| Crystal | System | Theory | Remark | Reactive adsorption energy from the gas (negative if exothermic) [eV] |
|---|---|---|---|---|
| SiCl4 adsorbed on fluorinated monoclinic ZrO2(001), with 7.5 bridging F per nm² | coverage 0.93 per nm², reacted: split into SiCl3 (on O and Zr) and Cl (on Zr), 1 Si-Cl bond opened | HSE06-D3//r2SCAN+rVV10 | not checked against measurements; other products may be lower | -1.70 |
| F₂-adsorbed α-quartz SiO₂ (0001) surface, 9.7 geminal silanol groups/nm² | coverage 0.70 per nm², reacted: split into OHF (with OH from the surface, unbound) and F (on Si), 1 F-F bond opened | HSE06-D3//r2SCAN+rVV10 | the same calculation in r2SCAN+rVV10 missed its lab check; other products may be lower | -1.77 |
| SiH₂ on a (2×2)-O overlayer at fcc hollows on Ir(111), θ_O = 1/4 ML | coverage 0.98 per nm², reacted: split into SiH (on Ir and O) and H (on Ir), 1 Si-H bond opened | RPBE | not checked against measurements; other products may be lower | -4.83 |
| HCOOH adsorbed on a bare RuO₂(110) slab | coverage 0.85 per nm², reacted: split into CHO2 (on Ru) and H (on O), 1 O-H bond opened | r2SCAN+rVV10 | this method missed its lab check; the slab's magnetism is unchecked; the slab's magnetism is probably much exaggerated; other products may be lower | -2.87 |
| Si(100)-(2×1) with one Cl on each dimer atom and adsorbed HfBr₄ | coverage 0.85 per nm², reacted: split into HfClBr3 (with Cl from the surface, unbound) and Br (on Si), 1 Br-Hf bond opened | HSE06-D3//r2SCAN+rVV10 | not checked against measurements; other products may be lower | -0.61 |
| Zr(NMe2)4 adsorbed on TiN(111), with a full layer of O in the places of the next N | coverage 0.68 per nm², reacted: split into ZrC6H18N3 (on O) and C2H6N (on Ti), 1 Zr-N bond opened | r2SCAN+rVV10 | not checked against measurements; an idealized termination; other products may be lower | -2.82 |
| HBr on bare tetragonal rutile SnO₂(110) | coverage 0.78 per nm², reacted: split into Br (on Sn) and H (on O), 1 Br-H bond opened | rev-vdW-DF2//r2SCAN+rVV10 | not checked against measurements; depends on the slab's thickness | -2.26 |
| InMe3 adsorbed on bare Si0.5Ge0.5(100), with buckled dimers (p(2×2)) | coverage 0.82 per nm², reacted: split into InCH3 (on Ge and Si), CH3 (on Ge) and CH3 (on Si), 2 In-C bonds opened | r2SCAN+rVV10 | this method missed its lab check; one random arrangement of the alloy | -4.24 |
| θ-TaN(0001) with a full layer of NH in the next N sites and adsorbed N₂O | coverage 1.12 per nm², reacted: split into N2 (unbound) and O (on Ta), 1 N-O bond opened | r2SCAN+rVV10 | not checked against measurements; an idealized termination; other products may be lower | -3.15 |
| Hf(NMe2)4 adsorbed on Ge(100)-(2×1), with one OH and one H on each dimer, and every OH on the same side of the row | coverage 0.78 per nm², reacted: HfC8H26N4O (with H2O from the surface, on Ge and O) | rev-vdW-DF2//r2SCAN+rVV10 | not checked against measurements; other products may be lower | -2.34 |
| InEt3 adsorbed on bare wurtzite ZnO(10-10) | coverage 0.75 per nm², reacted: split into InC4H10 (on O) and C2H5 (on Zn), 1 In-C bond opened | ωB97M-V//r2SCAN+rVV10 | not checked against measurements; other products may be lower | -2.42 |
| GeH₄ adsorbed on a bare RuAl(110) slab | coverage 1.00 per nm², reacted: split into GeH2 (on Ru) and 2 × H (on Ru), 2 Ge-H bonds opened | RPBE | the same calculation in r2SCAN+rVV10 missed its lab check | -2.29 |
| CF₂/m-HfO₂(-111), hydroxylated (terminal OH: 2.3 nm⁻², bridging OH: 2.3 nm⁻², H₂O: 2.3 nm⁻²) | coverage 0.76 per nm², reacted: split into CF (on O) and F (on Hf), 1 C-F bond opened | HSE06-D3//r2SCAN+rVV10 | not checked against measurements; other products may be lower | -2.14 |
| GaMe3 adsorbed on amorphous Al2O3 with 7.2 F per nm² | coverage 0.90 per nm², reacted: split into GaC2H6 (on F) and CH3 (on Al), 1 Ga-C bond opened | ωB97M-V//r2SCAN+rVV10 | not checked against measurements; one small patch, and a learned potential made the glass; the surface is metastable, as it has a lower form; other products may be lower | -1.17 |
| NH₂ on an otherwise clean Ti(0001) surface | coverage 0.84 per nm², reacted: split into NH (on Ti) and H (on Ti), 1 N-H bond opened | r2SCAN+rVV10 | this method missed its lab check; the slab's magnetism is unchecked; the slab's magnetism is probably much exaggerated; other products may be lower | -6.07 |
| XeF₂ adsorbed on a β-Si₃N₄(0001) surface terminated with 6.0 NH₂ nm⁻² and 6.0 NH nm⁻² | coverage 0.67 per nm², reacted: split into Xe (unbound), F (unbound) and F (on Si), 2 Xe-F bonds opened | r2SCAN+rVV10 | not checked against measurements | -2.99 |
| clean C54-TiSi₂(001) with adsorbed WCl₆ | coverage 0.64 per nm², reacted: split into WCl3 (on Si and Ti) and 3 × Cl (on Ti), 3 W-Cl bonds opened | optB88-vdW | not checked against measurements; the thin slab distorts; the surface is metastable, as it has a lower form; other products may be lower | -8.58 |
| NH₃ on the hydroxylated (001) facet of anatase-phase TiO₂ carrying 4.7 terminal OH groups per nm² | coverage 0.78 per nm², reacted: NH4 (with H from the surface, unbound) | RPBE-D3//r2SCAN+rVV10 | not checked against measurements; the real surface's reconstruction is left out; other products may be lower | -0.87 |
| XeF₂ on Mo(110) precovered with 0.5 ML O in threefold hollow sites, (2×1) cell | coverage 0.89 per nm², reacted: split into Xe (unbound) and 2 × F (on Mo), 2 Xe-F bonds opened | vdW-DF2 | not checked against measurements | -6.21 |
| acetic acid adsorbed on hydroxylated bixbyite In2O3(111), with 3.4 bridging OH per nm² | coverage 0.56 per nm², reacted: split into C2H3O2 (on In) and H (on O), 1 O-H bond opened | HSE06-D3//r2SCAN+rVV10 | not checked against measurements; other products may be lower | -1.87 |
| (3-dimethylaminopropyl)dimethylindium adsorbed on bare Cu(111) | coverage 1.14 per nm², reacted: split into InC6H15N (on Cu) and CH3 (on Cu), 1 In-C and 1 In-N bonds opened | rev-vdW-DF2 | the same calculation in r2SCAN+rVV10 missed its lab check; other products may be lower | -1.38 |
| BH₃ adsorbed on the Ru(0001)(2×2)-O surface with O in hcp hollows at 1/4 ML | coverage 0.99 per nm², reacted: split into BH2 (on O and Ru) and H (on Ru), 1 B-H bond opened | RPBE | not checked against measurements; counts from the monomer, though the vapour can be largely dimers; other products may be lower | -2.16 |
| SiH3(NMe2) adsorbed on bare Cu2O(111) | coverage 0.81 per nm², reacted: split into SiC2H8N (on Cu and O) and H (on Cu), 1 Si-H bond opened | RPBE-D3//r2SCAN+rVV10 | not checked against measurements; other products may be lower | -2.87 |
| Cl₂ on defective single-layer MoS₂ (unsupported), with 1 in 16 S sites of the top S layer vacant | coverage 0.72 per nm², reacted: split into Cl (unbound) and Cl (on Mo), 1 Cl-Cl bond opened | RPBE-D3//r2SCAN+rVV10 | not checked against measurements; other products may be lower | -2.13 |